{"formula": "Cs₂SiS₃", "sg": "C2/m", "xc": "r²SCAN+rVV10", "⟨q_Bader⟩(Cs) [e]": 0.82, "⟨q_Bader⟩(Si) [e]": 2.67, "⟨q_Bader⟩(S) [e]": -1.44}
{"formula": "Nb2RuPdSn2", "sg": "I-42d", "xc": "HSE06 hybrid DFT", "calculated smallest direct band-gap energy Eg,dir [eV]": 1.23, "calculated energy gap including spin-orbit interaction [eV]": 0.97, "calculated minimum vertical band gap in the presence of SOC [eV]": 1.21}
{"formula": "InCrF3", "sg": "P-1", "xc": "r²SCAN+U+rVV10", "E_hull [meV per atom]": 154, "density [g/cm³]": 4.80}
{"formula": "Ti3PdC2", "sg": "P63/mmc", "xc": "r2SCAN meta-GGA", "average interband dielectric loss factor ε″ over the 800–2500 nm band": 30}
{"formula": "Hf₅MoN₆", "sg": "C2/m", "xc": "r2SCAN meta-GGA", "second-order elastic constant C44 [GPa]": 202, "second-order elastic constant C55 [GPa]": 194, "second-order elastic constant C66 [GPa]": 150, "second-order elastic constant C15 [GPa]": -67.5, "second-order elastic constant C25 [GPa]": 59.0, "second-order elastic constant C35 [GPa]": -11.8}
{"formula": "CaYNi₄Si₄", "sg": "P4/mmm", "xc": "r2SCAN meta-GGA", "ΔHf [eV/atom]": -0.76}
{"formula": "LiPbYS₃", "sg": "C2/m", "xc": "r2SCAN meta-GGA", "r2SCAN-calculated gap in the absence of spin-orbit effects [eV]": 1.99}
{"formula": "RbOsHBr₆", "sg": "P1", "xc": "r²SCAN+rVV10", "4p orbital population per Br atom (occupied states)": 5.3, "centroid of the occupied Br 4p PDOS (E_VBM = 0) [eV]": -2.75}
{"formula": "BaIn₄", "sg": "I4/mmm", "xc": "r2SCAN meta-GGA", "C_abs/V of a small sphere in water (400–700 nm) [μm²/μm³]": 12, "C_abs/V of a small sphere in water (700–1350 nm) [μm²/μm³]": 4.9}
{"formula": "K₃Y(PO₄)₂", "sg": "P3̄m1", "xc": "r²SCAN+SOC", "spin-splitting energy ΔE (VB) [meV]": 0.00, "spin-splitting coefficient αVB [eV Å]": 0.00, "conduction-electron spin splitting [meV]": 0.00, "spin-splitting parameter α of the conduction band [eV Å]": 0.00}
{"formula": "Zr3AgO", "sg": "Cmcm", "xc": "r2SCAN meta-GGA", "unscreened Drude plasma frequency ħω_p [eV]": 2.70, "minimum unscreened plasma energy over polarizations [eV]": 1.84, "lowest plasmon energy ħω_pl [eV]": 14.18, "total solar absorptance of an opaque surface [%]": 44, "light transmittance τv of a 10 nm layer [%]": 20, "width of the hyperbolic region [eV]": 0.00}
{"formula": "Ti₄FeIr", "sg": "P4/mmm", "xc": "r2SCAN meta-GGA", "worst-axis resistivity scaling figure of merit ρ0 × λ [×10⁻¹⁶ Ω m²]": 23.0, "degree of spin polarization of the current [%]": -11}